DFT results

[r²SCAN+rVV10] BePtSe3 (space group P3m1): energy above the convex hull of competing phases = 16 meV atom⁻¹, electronic density of states at the Fermi level N(E_F) = 0.09 per eV per atom
[r2SCAN] Ce3EuErN5 (space group P21/m): energy above the convex hull of competing phases = 15 meV atom⁻¹, electronic density of states at the Fermi level N(E_F) = 0.86 per eV per atom